Computed values

PrAgSn (space group P63mc), 119Sn Mössbauer spectrum by r2SCAN => isomer shift (IS) at the Sn site relative to CaSnO3 or SnO2 1.79 mm/s, Mössbauer quadrupole splitting of tin -0.46 mm/s, EFG V_zz (Sn) 5.54 ×10²¹ V/m², η of the EFG at Sn 0.00
Tl4BiPa3O12 (space group Im-3m, No. 229) by r2SCAN => nearest-neighbour bond length d(Bi–O) 2.14 Å, nearest-neighbour bond length d(Pa–O) 2.17 Å, nearest-neighbour bond length d(Tl–O) 3.07 Å
Li2Ca4Si4O13 (space group P-1, No. 2) by r²SCAN shifted to the HSE06 gap => n(0) 1.63, clamped-ion dielectric permittivity ε(∞) 2.67, index of refraction n for 589 nm light 1.65, Δn (long-wavelength limit) 0.016, 589 nm birefringence 0.017, ν_d 67
CsYPtTe3 (space group P21/m) by r²SCAN+rVV10 => nearest-neighbour bond length d(Pt–Te) 2.64 Å, nearest-neighbour bond length d(Y–Te) 3.03 Å, nearest-neighbour bond length d(Cs–Te) 3.82 Å
B2 NdMg by r2SCAN => volume-normalised absorption cross-section of a small spherical particle in water over 400–700 nm 19 μm²/μm³, volume-normalised absorption cross-section of a small spherical particle in water over 700–1350 nm 4.8 μm²/μm³
La3IrNSe (space group P2_1/m, No. 11) by r²SCAN+rVV10 => stiffness coefficient c11 70.3 GPa, stiffness coefficient c12 42.1 GPa, stiffness coefficient c13 29.5 GPa, stiffness coefficient c22 108 GPa, stiffness coefficient c23 28.1 GPa, stiffness coefficient c33 73.9 GPa
Mn2Fe3Ge (space group I41/amd) by r2SCAN => interband ε_2 at 3 eV 16, interband ε_2 at 5 eV 8.2
NdAgPb (space group P6_3mc, No. 186) by r2SCAN => interband ε_2 at 3 eV 17, interband ε_2 at 5 eV 7.0
MgRh5 (space group Cmmm, No. 65) by r2SCAN => ⟨q_Bader⟩(Mg) 1.61 e, ⟨q_Bader⟩(Rh) -0.32 e
C12H14CdCl2N2 (space group P2_1/c, No. 14) by r²SCAN+rVV10 => electron effective mass for density of states calculations 3.8 mₑ, CB effective density of states at 300 K 1.9e+20 cm^-3, energy of the next conduction band above the lowest one 0.00 eV, effective hole mass 2.3 mₑ, valence-band density-of-states effective mass 4.5 mₑ, effective density of states for holes at T = 300 K 2.4e+20 cm^-3
C2H9N5O7 (space group P-1, No. 2) by r²SCAN+rVV10 => stiffness coefficient c11 37.4 GPa, stiffness coefficient c12 25.0 GPa, stiffness coefficient c13 20.2 GPa, stiffness coefficient c22 42.6 GPa, stiffness coefficient c23 24.5 GPa, stiffness coefficient c33 54.4 GPa
CaUPd6 (space group P4/mmm, No. 123) by r2SCAN => net magnetization 0.00 μ_B/atom